Computed values

monoclinic MgOCl in C2/m by HSE06+D3 → avg. NN distance at the Mg site (7 neighbors) 2.314 Å